{"compound": "CaRuO4", "space_group": "Pbcn, No. 60", "system": "(101)-oriented surface", "method": "r2SCAN meta-GGA", "surface energy [J/m²]": 0.53}
{"compound": "In2(CN2)3", "space_group": "R-3c, No. 167", "method": "r2SCAN meta-GGA", "theoretical VBM–CBM gap [eV]": 2.62}
{"compound": "LiYI4", "space_group": "P2/m, No. 10", "system": "(10-1)-oriented surface", "method": "r2SCAN meta-GGA", "surface energy [J/m²]": 0.11}
{"compound": "LaMgSi", "space_group": "I4/mmm, No. 139", "method": "r2SCAN meta-GGA", "theoretical VBM–CBM gap [eV]": 0.00}
{"compound": "ZnO", "system": "Co incorporated on the Zn sublattice (Co_Zn)", "method": "the study of a defect in HSE06 (in r²SCAN's lattice, along one configuration coordinate)", "FWHM of the defect emission band at 300 K (HSE06) [eV]": 0.66, "defect HR factor at the HSE06 level": 12.5}
{"compound": "La3Sc5O12", "space_group": "Ia-3d, No. 230", "method": "HSE06 hybrid DFT", "formation enthalpy [eV atom⁻¹]": -3.62}
{"compound": "dolomite-type MgSn(BO3)2", "method": "HSE06 hybrid DFT", "total magnetic moment per atom [μB/atom]": 0.00}
{"compound": "La3GaTe2", "space_group": "Fddd", "method": "r2SCAN meta-GGA", "calculated density [g/cm^3]": 6.09, "E_compound − E_competing phases [meV per atom]": 26, "energy of cohesion [eV atom⁻¹]": 4.65, "total density of states (TDOS) at EF [per eV per atom]": 0.35}
{"compound": "PbGa8Si7O28", "space_group": "P1", "method": "r2SCAN meta-GGA", "shear modulus [GPa]": 55, "modulus of elasticity in tension [GPa]": 144}
{"compound": "half-Heusler LaPtBi", "method": "r2SCAN meta-GGA", "shear modulus [GPa]": 35, "modulus of elasticity in tension [GPa]": 93}
{"compound": "Zr2MoN2", "space_group": "P4/nmm, No. 129", "method": "r2SCAN meta-GGA", "calculated density [g/cm^3]": 7.88, "energy of cohesion [eV atom⁻¹]": 6.88, "total density of states (TDOS) at EF [per eV per atom]": 0.216}
{"compound": "NaCu2NbS4", "space_group": "Ama2, No. 40", "method": "HSE06 hybrid DFT", "theoretical direct band gap [eV]": 2.63}
{"compound": "Li2GeOS2", "space_group": "Cmc21", "method": "r²SCAN, for its lowest face", "γs [J/m²]": 0.14, "ionisation potential (IP) of the facet [eV]": 6.05}
{"compound": "Y5Re2O12", "space_group": "C2/m, No. 12", "method": "r2SCAN meta-GGA", "remark": "the magnetic order is undecided", "total magnetic moment per atom [μB/atom]": 0.05}
{"compound": "spherocobaltite (CoCO3)", "method": "r²SCAN+U", "largest atom-resolved magnetic moment [μB]": 2.64, "μ0M [T]": 0.00, "energy of the lowest non-ferromagnetic order relative to the ferromagnetic state [meV per magnetic atom]": -6, "lab value": "saturation magnetisation 0.0603 T (in the basal plane, spontaneous weak ferromagnetic moment of canted antiferromagnet, not sublattice saturation)"}
{"compound": "Ag4CdGe2S7", "space_group": "Cc, No. 9", "system": "F at an interstitial site (F_i)", "method": "the study of a defect (r²SCAN, against HSE06's band edges)", "formation energy of the defect with the Fermi level at mid-gap, under growth conditions that favour it [eV]": 0.80, "ΔEf of the interstitial (EF at mid-gap, μ of the pure element) [eV]": -2.19}
{"compound": "eta-AuSn4", "space_group": "Ccce, No. 68", "method": "r²SCAN+rVV10", "theoretical VBM–CBM gap [eV]": 0.00}
{"compound": "Ta2VS6", "space_group": "Cm, No. 8", "method": "r²SCAN+rVV10", "bulk modulus K [GPa]": 49}
{"compound": "RbHfTiN3", "space_group": "Cmcm, No. 63", "method": "r2SCAN meta-GGA", "calculated density [g/cm^3]": 6.83, "E_compound − E_competing phases [meV per atom]": 16, "energy of cohesion [eV atom⁻¹]": 5.80}
{"compound": "In2SnTe4", "space_group": "I-4, No. 82", "method": "HSE06 with spin-orbit coupling where it matters, averaged at 300 K, over all directions", "avg. mh* at the HSE06 level [m_0]": 0.53}
{"compound": "LiRhBi2", "space_group": "Cmcm, No. 63", "method": "r2SCAN meta-GGA", "bulk modulus K [GPa]": 48}
{"compound": "SrLaFeSnO6", "space_group": "Pc, No. 7", "method": "HSE06 hybrid DFT", "largest atom-resolved magnetic moment [μB]": 4.04, "μ0M [T]": 0.00, "energy of the lowest non-ferromagnetic order relative to the ferromagnetic state [meV per magnetic atom]": -20}
{"compound": "Cu23In6", "space_group": "Fm-3m, No. 225", "method": "r2SCAN meta-GGA", "calculated density [g/cm^3]": 8.95, "E_compound − E_competing phases [meV per atom]": 37, "energy of cohesion [eV atom⁻¹]": 3.57, "total density of states (TDOS) at EF [per eV per atom]": 0.31}
{"compound": "Mg2ZrIn3", "space_group": "Cmmm, No. 65", "method": "r2SCAN meta-GGA", "formation enthalpy [eV atom⁻¹]": -0.29}
{"compound": "sanmartinite (ZnWO4)", "method": "r2SCAN meta-GGA", "E_f(V_O) at the surface [eV]": 4.78}
{"compound": "Ac3In11", "space_group": "Immm, No. 71", "method": "r²SCAN+rVV10", "elongation of the equilibrium crystal habit": 1.04, "flatness of the minimum-surface-energy crystal shape": 1.009, "proportion of the equilibrium particle surface occupied by the dominant facet type [%]": 50, "Wulff-shape surface energy Σγ_hkl A_hkl/ΣA_hkl [J/m²]": 0.73, "5 nm particle formation energy [eV atom⁻¹]": -0.318, "sphericity of the equilibrium crystal shape": 0.95}
{"compound": "TlSbTe2", "space_group": "R-3m", "method": "HSE06 hybrid DFT", "theoretical direct band gap [eV]": 0.32}
{"compound": "ScZn8Si7Sb16", "space_group": "I-4, No. 82", "system": "(103)-oriented surface", "method": "r2SCAN meta-GGA", "surface energy [J/m²]": 0.58}
{"compound": "KSbO2", "space_group": "C2/c", "method": "HSE06 hybrid DFT", "theoretical VBM–CBM gap [eV]": 2.81}
{"compound": "LaPt2Ge2", "space_group": "P4/nmm, No. 129", "system": "(102)-oriented surface", "method": "r²SCAN+rVV10", "surface energy [J/m²]": 1.46}
{"compound": "orthorhombic InS", "space_group": "Pnnm, No. 58", "method": "r²SCAN+rVV10", "formation enthalpy [eV atom⁻¹]": -0.71, "lab value": "formation enthalpy -0.7157 eV/atom (298.15 K)"}
{"compound": "wolframite InTaO4", "method": "HSE06 hybrid DFT", "HSE06 Fermi surface complexity factor for electrons": 2.3, "minimum eigenvalue of the electron effective mass tensor at the HSE06 level [m_0]": 0.70, "HSE06 conduction-band effective mass in the heavy-mass direction [m_0]": 2.37, "min[E_CB2(k) − E_CB1(k)] for k near the CBM (HSE06) [eV]": 0.13, "assured Fermi surface complexity factor for electrons from HSE06": 2.3, "assured HSE06 electron DOS effective mass [m_0]": 1.88}